GaInSe₂ (C2/m)
functional: PET-OMat-S+D3(BJ) (machine-learned potential)
volume per atom: 25.2 Å^3/atom

AlBMo MAB phase, substitutional Pb on the Al site, 1 in every 10 substituted
functional: DFT (PBEsol)
electronic DOS in a window of about ±0.4 eV centered on the Fermi energy: 0.253 states/eV per atom

Ba2LaSbO6 (C2/m), (010) surface, 6.1 Å film
functional: DFT (PBEsol)
average nearest-neighbor distance ⟨dNN⟩: 2.150 angstrom
z_max − z_min of the slab's atomic positions: 4.849 angstrom
min. internuclear distance: 1.926 angstrom

SeTi (P6₃/mmc), (101̄0) face, film thickness 11.6 Å
functional: DFT (PBEsol)
electronic DOS in a window of about ±0.2 eV centered on the Fermi energy: 0.921 states/eV per atom

Cd₃S₂Se₂Zn (Pm), substitutional In on the Cd site (site 3 of 3), 1 in every 12 substituted
functional: DFT (PBE)
cell parameter a: 7.335 angstrom
unit-cell parameter b: 4.213 angstrom
unit-cell parameter c: 7.321 angstrom
mean dopant–neighbour distance over the 4 closest atoms: 2.668 angstrom
volumetric strain based on volume per atom: 1.146 %

MgPbSSe (R3m), (112̄0) face, film thickness 6.1 Å
functional: DFT (PBE)
calculated direct band gap: 0.828 eV

NiRuSi₄ (P4/mmm)
functional: MACE-MPA-0 (machine-learned potential)
remark: doubtful: it relaxed to a cell whose proportions differ from the given one's by over 8%
incompressibility: 168 GPa

GeSi₂Sn (R3m), (112̄0) face, H-terminated 6.1 Å slab
functional: DFT (PBEsol)
surface energy referenced to the bulk and molecular H₂: 0.231 J/m^2

AsGa₂N (P3m1), (112̄0) face, film thickness 3.6 Å
functional: PBE+D3(BJ)
remark: doubtful: it includes the strain energy of another functional's geometry
specific surface energy: 0.29 J/m^2

AlGaO₆Sc₂ (Cm)
functional: DFT (PBEsol)
remark: doubtful
directionally averaged hole effective mass (harmonic mean): 2.198 m0

As₂Ga₅Sb₃, (100) thin film, t_film ≈ 8 Å, surface ∥ parent {110}_cubic, outermost As → P
functional: r²SCAN+rVV10
ionisation energy: 5.00 eV

Ge₃Si₂Sn (I4̄m2), (100) face, H-terminated 6.1 Å slab
functional: RPBE
electron affinity χ: 3.19 eV